orthorhombic Sn2ZrHfO8 (P222) / r2SCAN (remark: doubtful: it includes the strain energy of another functional's geometry) / excess enthalpy over a mechanical mixture of P-42m HfZr3O8 and P-42m HfSn3O8 -12.03 meV/atom
tetragonal SnZr2HfO8 (P-42m) / LDA (remark: doubtful: it includes the strain energy of another functional's geometry) / excess enthalpy over a mechanical mixture of P-42m HfZr3O8 and P-42m HfSn3O8 -21.22 meV/atom